With LAK on r2SCAN geometries, we obtain for Ta-doped InGaZnO4 (R3m, 4% of Ga sites, 4.9×10²⁰ cm⁻³) (crystalline, Ga and Zn in distinct layers, ordered neutral dopants, lattice constants fixed at pristine r2SCAN values, SOC neglected) (remark: not checked against measurements) a band center of the lowest Ta d-derived CB state above the valence-band maximum of 3.90 eV, a bottom of the lowest Ta d level in the conduction band, above the valence band edge of 3.85 eV, a maximum energy of the lowest Ta d-derived band within the conduction band above E_VBM of 3.93 eV, an occupation of the first Ta d level within the conduction band of 0.0 % and a Ta-projected weight of the lowest Ta d state in the conduction band of 68 %.